DFT results

When rhombohedral Ba₃LaLu₂ScO₉ (R3, no. 146) is calculated with DFT-HSE06, the calculated min. direct gap is 4.62 eV.

When Ti3NbC2N2 (P4/mmm) is calculated with DFT-r2SCAN, the D_calc is 5.91 g/cm³, the energy relative to the most stable decomposition products is 40 meV per atom, the cohesive energy is 7.02 eV/atom and the density of states at the Fermi level is 0.35 per eV per atom.